First-principles data

When the etch step ClF(g) → Cl (on the site's own Si) + F (on the site's own Si), with the surface's Si-Si (the named bond) and Si-F parted (the first reaction of ClF near the Si-Si back bond of (*Si)3SiF) on Si(111) covered by 1 ML F (one per top Si atom) (1.15 nm² cell) is calculated with HSE06-D3(BJ)//r2SCAN+rVV10 with a CCSD(T) cluster correction (remark: r2SCAN+rVV10 missed its lab check on barriers; another bond may react more easily), the E$_{a}$ from the adsorbed state is 0.92 eV, the transition-state energy relative to the separated reactants is 0.84 eV, the reverse activation energy is 4.70 eV and the overall barrier (largest rise from any state to a later one) is 0.92 eV. When the gas-phase ion-pair formation e⁻ + ZrCl2(NEt2) → ZrCl(NEt2)⁺ (rearranged) + Cl⁻ + e⁻ is calculated with B2GP-PLYP-D3(BJ)//ωB97X-D3(BJ) (remark: not checked against measurements), the reaction threshold energy from thermochemistry at 0 K is 7.64 eV. When an O atom (bonded to 2 Si at 1.60 to 1.61 Å with an angle of 150°; 2.4 Å from the defect's centre; 6.4 Å into the amorphous SiO2 from the interface) at an O vacancy (charge 0; 5.9 Å into the amorphous SiO2 from the interface) in a stack of a-Al$_{2}$O$_{3}$/a-SiO$_{2}$ stack is calculated with HSE06 (remark: one small model of the interface), the net charge on O from ground-state IAO population analysis is -0.92 e. When a Ga atom (bonded to 4 O at 1.81 to 1.95 Å) (the lower in coupling of 2 such) in low-density amorphous InGaZnO$_{4}$ (4.75 g/cm³) (defect-free, quenched sample 4) is calculated with LAK on r2SCAN geometries (remark: such values missed their lab check; a learned potential made the glass), the C_Q (e²qQ/h) of ⁷¹Ga is 22.4 MHz. When the reaction GaH(AsH$_{3}$)⁺(g) → Ga(AsH$_{3}$)⁺(g) + H(g) is calculated with ωB97M-V//ωB97X-D3(BJ) (remark: not checked against measurements), the dissociation energy (T = 0 K) is 0.74 eV. We ran RPBE//rev-vdW-DF2 on SiFN(CH$_{3}$)$_{2}$(ads) → SiN(CH$_{3}$)$_{2}$(ads) + F(ads) on Si-terminated IrSi(011) (axes b < a < c) and found that its barrier height from the adsorbed reactant to the transition state is 0.69 eV. We ran PBE0-D3(BJ) on r2SCAN+rVV10 geometries on one H2 molecule in amorphous Al3O3N (remark: not checked against measurements; a learned potential made the glass; for the intact gas, which may also react with the glass) and found that its median activation energy of permeability for 5 model cells (peak of the lowest-barrier path across the glass, gas-phase reference) is 2.04 eV and its migration barrier from the lowest-energy site to the highest saddle point on the most favorable path through the glass, median across 5 simulation cells is 1.83 eV. We ran RPBE//r2SCAN+rVV10 on the etch step (*O)2SiF2 + FNO(g) → (*O)SiF3 + *ONO (FNO breaking the Si-O back bond; once the site has reacted with 1 HF) on OH-terminated SiO$_{2}$(101) (α-cristobalite, single silanols, 4.9 OH nm⁻²) (1.63 nm² cell) (remark: r2SCAN+rVV10 missed its lab check on barriers; a lower path may exist) and found that its E$_{a}$ (from the adsorbed state) is 0.87 eV, its transition-state energy relative to the separated reactants is 0.74 eV and its reverse activation energy is 0.30 eV. We ran rev-vdW-DF2 on the reaction Cu(dmap)* + O* → Cu(CH3N(CH3)CH2C(CH3)O)* + OH* on Cu(111) (dmap: 1-dimethylamino-2-propoxide) (remark: this method puts whole depositions too far uphill) and found that its energy of reaction with all species adsorbed separately is -0.20 eV. When Se incorporated on the N sublattice in wurtzite AlN (charge -1, no free-carrier scattering, 1e20 defects/cm³, averaged over directions) is calculated with r2SCAN + T-matrix and Boltzmann transport (remark: this method missed its lab check on dopants that give free carriers; the defect's scattering is probably a little low), the κ$_{ph}$ at T = 200 K is 165 W/m-K, the κ$_{ph}$ at T = 400 K is 92.3 W/m-K and the κ$_{ph}$ at T = 600 K is 68.3 W/m-K. We ran transition-state theory on HSE06-D3(BJ)//r2SCAN+rVV10 on bis(ethylcyclopentadienyl)ruthenium adsorbed on a full inhibitor layer of aniline (bound by aniline + OH* → C6H6N* + H2O; 3.9 per nm²), less one molecule per cell, on amorphous Ta$_{2}$O$_{5}$ with 4.7 OH per 100 Å² of surface (1.27 nm² cell) (remark: not checked against measurements; crowded by its periodic images; one patch of a glass that a learned potential made; the slab has a lower form; with estimated vibrations) and found that its Arrhenius activation energy E$_{a}$,des for desorption of the intact molecule, T = 250 °C is 0.69 eV, its log10 of the molecular desorption rate constant in s⁻¹ at 150 °C is 10.0, its log10 of the molecular desorption rate constant in s⁻¹ at 250 °C is 11.6 and its log10 of the molecular desorption rate constant in s⁻¹ at 350 °C is 12.6. We ran PBEsol on Ca6Cu2Sn7 (space group C2/m) (r2SCAN structure, axes b < c < a) and found that its resistivity-mean free path product ρλ in the constant-λ approximation (from the orientationally averaged conductivity) is 28.7 ×10⁻¹⁶ Ω m². We ran r2SCAN on the titanium silicide TiSi$_{2}$ (space group No. 70) (C54 structure, axes b < a < c, in tension along [011], other stresses relaxed) and found that its strain perpendicular to both the pulling direction and [100] at 1% axial extension is -0.3 %, its strain perpendicular to both the pulling direction and [100] at 2.5% axial extension is -0.7 %, its strain perpendicular to both the pulling direction and [100] at 5% axial extension is -1.5 %, its strain perpendicular to both the pulling direction and [100] at 7.5% axial extension is -2.1 % and its strain perpendicular to both the pulling direction and [100] at 10% axial extension is -2.6 %. When Ru(EtCp)2 adsorbed on Ru(0001) is calculated with detailed balance with unit sticking on rev-vdW-DF2 (remark: this method missed its lab check on binding energies), the log10 k$_{des}$ (s⁻¹) at 200 °C is 2.1, the log10 k$_{des}$ (s⁻¹) at 300 °C is 4.8 and the log10 k$_{des}$ (s⁻¹) at 400 °C is 6.7. When the process CoHF(g) + e⁻ → CoH(g) + F⁺(g) + 2e⁻ is calculated with B2GP-PLYP-D3(BJ)//ωB97X-D3(BJ) (remark: not checked against measurements; spin-contaminated; an electronic state is unsure), the reaction threshold energy from thermochemistry at 0 K is 22.87 eV. When the MoI$_{4}$ adsorbate on the Si termination of hexagonal MoSi$_{2}$(10$\bar{1}$1) is calculated with r2SCAN+rVV10//rev-vdW-DF2 (remark: the same calculation in rev-vdW-DF2 missed its lab check on binding energies; the surface itself rearranges), the adsorption Gibbs free energy ΔG$_{ads}$(T, p) at T = 200 °C and p = 10 Pa, harmonic approximation is -2.11 eV, the adsorption Gibbs free energy ΔG$_{ads}$(T, p) at T = 300 °C and p = 10 Pa, harmonic approximation is -1.81 eV and the adsorption Gibbs free energy ΔG$_{ads}$(T, p) at T = 400 °C and p = 10 Pa, harmonic approximation is -1.50 eV.